the gas-phase dissociative electron attachment e⁻ + SiF3I → SiF2I + F⁻ was studied in CCSD(T)//ωB97X-D3(BJ) (remark: not checked against measurements), where its thermodynamic energy threshold E_thr at 0 K equals 3.45 eV.

Nb2CAs MAX phase in No. 194 (r2SCAN lattice parameters and atomic positions) was studied in HSE06 + Boltzmann transport with a constant mean free path (remark: the same calculation in r2SCAN missed its lab check), where its Hall carrier density at 295 K from the absolute value of the average Hall coefficient equals 8.08 ×10²² cm⁻³ and its μH/λ at 295 K (mean free path λ in nm) equals 0.598 cm2/V·s.

the aqueous cleavage of the Ge-O bond of GeCl3-OGeH3 (a cluster model of GeO2) by HF with H3O⁺ (3 further explicit waters, etchant at 1 mol/L, its parts already together, associative path) was studied in r²SCAN-D4/SMD//B3LYP-D4 (remark: this method missed its lab check), where its ΔG(TS4) vs. separated reactants (Ge-O breaks, H transfer, 25 °C) equals 42.3 kJ mol⁻¹ and its Gibbs free energy of the product complex relative to the separated reactants at 25 °C equals 33.8 kJ mol⁻¹.

Within HSE, a substitutional aluminum impurity at the niobium site in zeta-Nb2O5 (remark: a further charge may be stable) is found to have a most positive stable charge state of 0.00 e and a lower limit of the stable charge states of -2 e.

CuO(iPr-amd) adsorbed on Cu(111) (iPr-amd: N,N'-diisopropylacetamidinate) was studied in rev-vdW-DF2 (remark: this method missed its lab check), where its E_form (ref. Cu(s), CH4(g), NH3(g), H2O(g), H2(g)) equals 6.84 eV.

Within r²SCAN, F on O's site next to a vacancy of O in monoclinic HfO2 in P21/c (in its lowest form at each charge) (remark: not checked against measurements) is found to have a V_rel (q = +1, EF = VBM) of -1.7 Å³, a relaxation volume (charge state +1, electron reservoir at the CBM) of -0.9 Å³, a biaxial strain coefficient of the formation energy ((001) plane, tensile strain positive) in charge state +1, Fermi energy at the valence-band maximum of 18 meV/% and a dE^f/dε under [100] uniaxial tension, charge state +1, EF = EV of 33 meV/%.

an interstitial O2 molecule in a-InGaZnO of composition In:Ga:Zn = 2:1:3 (in the configuration beside a void that for defect charge 0 is triplet-state O2, one oxygen atom having a 2.15 Å bond to zinc and the other no bond to a metal) was studied in r²SCAN (remark: a learned potential made the glass; not checked against measurements, and a related check on crystals missed; one site in one model), where its Ec − ε(0/−) equals 0.33 eV.

An O atom (bonded to 2 Ga and 2 Zn; 2.64 Å from the defect) at an O vacancy (charge +2; the missing O was bonded to 1 Ga and 3 Zn; nearest metals Ga at 2.5 Å, Zn at 2.6 Å, Zn at 2.7 Å, Zn at 2.8 Å and Ga at 3.6 Å) in amorphous gallium-zinc oxide (1:1 Ga:Zn) was studied in LAK on r²SCAN geometries (remark: such values missed their lab check; a learned potential made the glass; includes a lasting rearrangement of the glass), where its ¹⁷O quadrupole coupling C_Q (eQV_zz/h) equals -4.39 MHz.

A substitutional carbon impurity at the aluminum site paired with a substitutional carbon impurity at the aluminum site in α-Al2O3 (charge -4, C1 symmetry, local vibrational mode: the 2nd highest of 5, shared by the defect's C and C) was studied in PBEsol at r²SCAN's lattice (remark: its lab check passed, but had no case like this), where its harmonic vibrational frequency equals 1371 1/cm.

the aqueous cleavage of the In-N bond of In(OH)2(H2O)-NHIn(OH)2(H2O) (a cluster model of InN) by OH⁻ (3 further explicit waters, etchant at 1 mol/L, hydrolysis) was studied in r²SCAN-D4/SMD//B3LYP-D4 (remark: this method missed its lab check; the metal has fewer neighbors than in many solids, so may react far more easily than its film; the metal may hold too few waters; ωB97M-V's barriers on metals are below measured ones; forms with a further bridge, which can be much lower, were left out), where its maximum Gibbs energy rise from the reactants or any minimum to a later transition state at 25 °C equals 54.2 kJ mol⁻¹ and its common logarithm of the transition-state theory (TST) rate per bond per second in 1 molar etchant at 25 °C equals 3.3.

Within r²SCAN, an O atom (bonded to 1 In, 1 Ga and 1 Zn; 2.88 Å from the defect) at an O vacancy holding two H (charge +2; as one H on metal and a hydroxyl; the missing O was bonded to 1 In and 2 Ga; nearest metals Ga at 1.7 Å, In at 2.2 Å, Ga at 2.5 Å, Zn at 3.0 Å and Ga at 3.5 Å) in a-InGaZnO4 (low density, 5.53 g/cc) (remark: such values missed their lab check; a learned potential made the glass) is found to have a ¹⁷O quadrupole coupling C_Q (eQV_zz/h) of -4.40 MHz and an EFG tensor asymmetry of 0.69.

Within r²SCAN-D4//ωB97X-D3(BJ), an intermediate in the gas-phase exchange of ligands between HfI4 and BH3 to give HfHI3 and BH2I (singlet state, old and new bonds both present) (remark: not checked against measurements) is found to have a H_rel (298 K, separated reactants as zero) of -88.6 kJ mol⁻¹.

Within BEEF-vdW + harmonic transition-state theory on rescaled rev-vdW-DF2 geometries and vibrations, outward diffusion of H at the Si-terminated MnP-type RhSi(011) surface (axes b < a < c, 1.3 H atoms/nm², from its most stable site 2.15 to 4.3 Å deep to that up to 2.15 Å deep, no tunneling) (remark: not checked against measurements) is found to have a log₁₀(k/s⁻¹) at 200 °C of 8.6, a log₁₀(k/s⁻¹) at 300 °C of 9.4 and a log₁₀(k/s⁻¹) at 400 °C of 9.9.

Within LC-ωPBE-D3(BJ)/SMD//B3LYP-D4, the aqueous cleavage of the Si-O bond of SiF3-OSO2OH (a cluster model of SiO2 in sulfuric acid) by OH⁻ (with 3 extra explicit water molecules and 1 M etchant, via an associative route) (remark: this method missed its lab check) is found to have a complexation free energy at 25 °C (reactant complex minus separated reactants) of -129.6 kJ mol⁻¹, a Gibbs energy change from the separated reactants to the first intermediate (adduct) at 25 °C of -167.0 kJ mol⁻¹, a G_rel of the 2nd TS (H transfer, 25 °C, reference: reactants at infinite separation) of -154.8 kJ mol⁻¹, a relative Gibbs energy of the adduct INT2 (25 °C, separated reactants as zero) of -179.1 kJ mol⁻¹, a ΔG(TS3, Si–O cleavage) vs. separated reactants at 25 °C of -154.1 kJ mol⁻¹ and a Gibbs free energy of the product complex relative to the separated reactants at 25 °C of -181.3 kJ mol⁻¹.

the solution-phase process Si(CH3)3(OSi(OH)3) + NH3 → Si(CH3)3(NH2) + Si(OH)4 (solvent: water) (un-ionized molecules at 1 M in pure water, without explicit solvation) was studied in LC-ωPBE-D3(BJ)/SMD//B3LYP-D4 (remark: checked against only a few measurements), where its reaction Gibbs energy ΔrG at 25 °C equals 57.9 kJ mol⁻¹.

Within r²SCAN ΔSCF on r²SCAN+rVV10 geometries, a surface Si atom (bonded to 3 Co and 3 Si, and to Br of the adsorbate; 0.1 Å below the adsorbate-free surface's top heavy atom) beside adsorbed atomic Br on CoSi2(111) (bare, Si-Co-Si termination) (at a coverage of 0.91/nm²) (remark: its lab check passed, but had no case like this) is found to have a Si 2p3/2 core-level binding energy relative to EF (calibrated against one experimental peak) of 99.40 eV, a Si 2p3/2 relative binding energy (substrate line set to zero) of 0.01 eV, a Si 2p3/2 BE shift from the substrate line (initial-state part only) of 0.16 eV and a final-state relaxation term in BE(Si 2p3/2) − BE(substrate Si 2p3/2) of -0.15 eV.

Within B3LYP-D4/C-PCM, the third transition state in the aqueous cleavage of the Sn-O bond of Sn(OH)3-OIn(OH)2(H2O) (a cluster model of an oxide of In, Ga, Zn or Sn, such as IGZO or ITO) by HF2⁻ (3 further explicit waters, etchant at 1 mol/L, a path on which the metal first binds the new group; at this point: Sn-O breaks) is found to have an internuclear distance of the scissile Sn–O bond to the leaving group of 3.099 Å and an unsigned wavenumber of the imaginary mode of 91 1/cm.

Se on Si's site next to interstitial O in diamond cubic Si in Fd-3m (net spin 1 μB at charge +1 and 0 μB at charge 0) was studied in DD-r²SCAN (remark: such values missed their lab check), where its emission FWHM at 0 K for electron capture in charge state +1 equals 0.06 eV and its FWHM at 0 K of the luminescence from hole capture by a centre of charge 0 equals 0.06 eV.

The reaction O-Si(OEt)3* + H2O → O-Si(OH)(OEt)2* + EtOH (co-reactant's ligand exchange; following O-H* + Si(OEt)4 → O-Si(OEt)3* + EtOH; the grafted Si is bonded to one O of the surface) on amorphous SiO2 with 4.1 OH per nm² (1.45 nm² cell) was studied in transition-state theory on HSE06-D3(BJ)//r²SCAN+rVV10 (remark: r2SCAN+rVV10 missed its lab check on barriers; a higher saddle may lie on the way; a lower path may exist; one patch of a glass that a learned potential made), where its log10[k(300 °C)/s⁻¹], starting from the adsorbed state equals 1.9 and its log10[k(400 °C)/s⁻¹], starting from the adsorbed state equals 3.2.

Within scalar-relativistic r²SCAN, an isolated pair of neutral Co and Ba atoms (lowest electronic state found, spin-unrestricted) is found to have a difference between the numbers of majority- and minority-spin electrons at 0.3 Å of 3, a difference between the numbers of majority- and minority-spin electrons at 0.35 Å of 1, a difference between the numbers of majority- and minority-spin electrons at 0.4 Å of 1, a difference between the numbers of majority- and minority-spin electrons at 0.5 Å of 3, a difference between the numbers of majority- and minority-spin electrons at 0.6 Å of 1 and a difference between the numbers of majority- and minority-spin electrons at 0.7 Å of 1.

Within PW6B95-D3(BJ)//ωB97X-D3(BJ), the gas-phase oxidative addition W(CO)5 + N2H4 → W(NH2)2(CO)5 (remark: the same calculation in ωB97M-V missed its lab check on transition metals' reaction enthalpies; a species has a lower, rearranged form) is found to have a ΔH_rxn at 298 K of -102.4 kJ mol⁻¹.

Within HSE06-D3//r²SCAN+rVV10, SiH2I2 on Ge(100)-(2×1) with each dimer atom capped by a single Cl (0.78 intact molecules per nm²) (remark: not checked against measurements; at best metastable, as a reacted form is lower in r2SCAN+rVV10) is found to have an adsorption energy, defined as E(adsorbate/surface) − E(surface) − E(free adsorbate) of -0.45 eV.

Within LAK on r²SCAN geometries, a Ga atom (bonded to 4 O; 3.86 Å from the defect) at an O vacancy (charge +2; the missing O was bonded to 2 In and 1 Ga; nearest metals Ga at 1.9 Å, In at 2.2 Å, In at 2.2 Å, In at 3.4 Å and In at 3.8 Å) in amorphous In-Ga-Zn-O (In:Ga:Zn = 3:1:1) (remark: such values missed their lab check; a learned potential made the glass; includes a lasting rearrangement of the glass) is found to have a ⁷¹Ga quadrupolar coupling constant C_Q of 19.0 MHz.

the gas-phase reaction MoOF4 + Si(O)(OSiH3)2 → MoO(OSiF(OSiH3)2)F3 (second reactant: a molecular model of a silanone, which is an Si=O; surface modeled: silica) was studied in ωB97X-D3(BJ) (remark: the new group bends back onto the metal, which a surface may not allow), where its q_Hirshfeld(Mo) in the product equals 1.07 e and its q(Si) at the reaction center of the product molecule (Hirshfeld) equals 0.63 e.